crystal	space group	case	functional	remark	result	experiment
MgCu4P2	P42/mnm	-	vdW-DF-C09	doubtful: it includes the strain energy of another functional's geometry	formation energy per atom -0.19 eV/atom	-
Na3BrI2	I4/mmm, tetragonal	(1 1 0) surface plane, film 15.7 angstroms in thickness	r²SCAN-L	doubtful: it includes the strain energy of another functional's geometry	surface energy γ 0.13 J/m^2	-
V4Mo3Fe intermetallic	P4/mmm, tetragonal	neutral Mo vacancy (Vac_Mo) (8-fold site), supercell size: 32 atoms	DFT (PBEsol)	-	DOS near EF (about ±0.4 eV) 0.924 states/eV per atom; spin polarization near the Fermi level 11.11 %; total magnetization of the cell 2.223 Bohr magnetons; largest local magnetic moment (spin contribution) 1.123 Bohr magnetons	-
Ti3C2O	C2/m, monoclinic	(0 1 0) surface plane, film 13.6 angstroms in thickness	BEEF-vdW	doubtful: it includes the strain energy of another functional's geometry	surface energy γ 2.41 J/m^2	-
Ti3TaMo8 intermetallic	Immm, orthorhombic	-	DFT (PBEsol)	-	DOS near EF (about ±0.4 eV) 0.748 states/eV per atom; arithmetic mean of the Voigt and Reuss shear moduli 99.35 GPa; VRH Young's modulus 259.4 GPa; VRH Poisson's ratio 0.305; isotropic aggregate VP 6.029 km s⁻¹; isotropic aggregate VS 3.191 km s⁻¹	-
B2 CoGa	Pm-3m	Pd substituting for Co, 1 in 16	PET-OMat-S (machine-learned potential)	-	ΔE_sub -0.16 eV	-
ZnInF5 (zinc indium fluoride)	C2/c, monoclinic	neutral F vacancy (V_F) (site 2 of 3), supercell size: 28 atoms	HSE06 hybrid DFT	-	calculated widest gap in the density of states around EF 4.706 eV; calculated electronic gap between occupied and empty levels 0.000 eV	-
AlGa5As2Sb4	Pmm2, orthorhombic	neutral Ga vacancy (V_Ga) (site 3 of 5), 24-atom cell, μi = μi(pure element)	SevenNet-0 (machine-learned potential)	-	E_f 1.82 eV	-
Mn2ZnO6 (manganese zinc oxide)	P-31m, trigonal	(10-11) surface plane, film 11.9 angstroms in thickness	HSE06 hybrid DFT	doubtful	ionization energy 7.62 eV	-
Ti2Nb3N5 (titanium niobium nitride)	C2/m, monoclinic	(0 0 1) surface plane, film 14.5 angstroms in thickness	HSE06 hybrid DFT	-	workfunction 3.13 eV	-
Ca3IrSn3 intermetallic	C2/m, monoclinic	(1 1 0) surface plane, film 8.4 angstroms in thickness	r2SCAN meta-GGA	-	calculated band gap Eg 0.00 eV	-
Rh8Co	I4/mmm	(001) surface, 7.5 Å film	HSE06 hybrid DFT	not the ground state	DOS near EF (about ±0.2 eV) 0.529 states/eV per atom; spin polarization near the Fermi level -52.32 %; largest local magnetic moment (spin contribution) 2.393 Bohr magnetons	-
LaAuIn5	P4/mmm	-	r2SCAN meta-GGA	-	cell parameter a 4.848 Å; lattice parameter c 7.631 Å	-
SrLaRu2Ge2	P4mm	Ba substituting for La, 1 in 4	SevenNet-l3i5 (machine-learned potential)	-	ΔE_sub 0.64 eV	-
GaNb2C MAX phase	P6_3/mmc, hexagonal	-	HSE12	-	DOS near EF (about ±0.4 eV) 0.288 states/eV per atom	-
Mg3TiRh4 intermetallic	P4/mmm, tetragonal	neutral Ti-on-Mg antisite (Ti_Mg) (site 2 of 3), supercell size: 32 atoms	TM	-	DOS near EF (about ±0.4 eV) 0.357 states/eV per atom	-
Mo3WS4Te4	Pmm2, orthorhombic	neutral Mo vacancy (V_Mo) (next to 2 S and 4 Te), supercell size: 24 atoms	SCAN+rVV10	-	calculated electronic gap between occupied and empty levels 0.000 eV	-
Nb3GaC2 (niobium gallium carbide)	P6_3/mmc, hexagonal	Sc on the Nb site (Sc_Nb) (3-fold site), site fraction 1/24	HSE06 hybrid DFT	-	ΔE_sub -0.18 eV	-
Ba4SrAu5	P4/mmm	-	vdW-DF3-opt2	doubtful: it includes the strain energy of another functional's geometry	formation energy per atom -0.75 eV/atom	-
YCuW2O8	P2/c	Mn substituting for Cu, 1 in 4	r2SCAN meta-GGA	-	ΔE_sub -1.53 eV	-
Sn3GeS4Se4	-	As on the S site (As_S) (site 3 of 4) in a sheet, site fraction 1/12	HSE06 hybrid DFT	-	workfunction 6.45 eV	-
Si11C3	Cm, monoclinic	neutral H in an interstitial position (H_i), in the carbon-rich limit, using a cell of 42 atoms	DFT (PBEsol)	-	E_f 0.17 eV	-
PtZn3 intermetallic	I4/mmm, tetragonal	(1 0 0) surface plane, film 3.7 angstroms in thickness	r²SCAN+SOC	doubtful	workfunction 3.57 eV	-
Ta3Au2 intermetallic	I4/mmm, tetragonal	(0 0 1) surface plane, film 7.6 angstroms in thickness	HSE03	-	calculated band gap Eg 0.00 eV	-
Sn4GeSi3	Amm2, orthorhombic	Pb on the Ge site (Pb_Ge), site fraction 1/4	SCAN+rVV10	doubtful: it includes the strain energy of another functional's geometry	ΔE_sub 0.54 eV	-
CsBH4	-	(001) slab, thickness t ≈ 14 Å (ordered-cell indices), Cl substitution at the outermost H sites	BLYP	-	E_vac − E_CBM 2.26 eV	-
tetragonal AlPt3	P4/mbm, tetragonal	Sn on the Al site (Sn_Al), site fraction 1/8	DFT (PBEsol)	-	DOS near EF (about ±0.4 eV) 0.531 states/eV per atom	-
MoCr4 intermetallic	I4/m, tetragonal	(1 0 0) surface plane, film 9.7 angstroms in thickness	r2SCAN meta-GGA	-	surface energy γ 3.46 J/m^2	-
ZrGeO4	I4_1/amd, tetragonal	-	SevenNet-l3i5+D3(BJ) (machine-learned potential)	-	bulk modulus B0 200 GPa	ZrGeO4 (I41/a): bulk modulus 238 GPa
Pb5S2Se3	Immm, orthorhombic	neutral Se vacancy (V_Se) (site 1 of 2), 30-atom cell, μi = μi(pure element)	PET-OMAD-S (machine-learned potential)	-	E_f 2.21 eV	-
CdPbOCl2	P2_1/c, monoclinic	(0 1 0) surface plane, film 12.1 angstroms in thickness	TASK	-	ionization energy 7.42 eV	-
Co9Se8 (cobalt selenide)	I4/mmm, tetragonal	neutral Se vacancy (V_Se) (5-fold site), in the cobalt-rich limit, using a cell of 34 atoms	rev-vdW-DF2	doubtful: it includes the strain energy of another functional's geometry	E_f 3.93 eV	-